First-principles data

| formula | space group | functional | result |
|---|---|---|---|
| Co5Sm2B2 | Cmcm, #63 | r2SCAN | mean Bader charge (Sm) 1.31 e; mean Bader charge (Co) -0.33 e; mean Bader charge (B) -0.49 e |
| C6H6BIO2 | P-1, #2 | r2SCAN+rVV10 | electron mass (at 6° from [110]) 0.92 m_e; electron mass (at 24° from a) 4.5 m_e |
| MnBaCsS4 | P2_1/m, #11 | r2SCAN+rVV10 shifted to the HSE06 gap | calculated onset above band gap 0.08 eV; onset of direct absorption at 10 per μm 1.66 eV; direct absorption at 589 nm 9.3 per μm; efficiency of an ideal solar cell 0.5 μm thick by direct absorption 31.5 % |
| Nb3Ag2 | I4/mmm | r2SCAN | mean Bader basin volume (Nb) 17.0 Å³; mean Bader basin volume (Ag) 18.7 Å³ |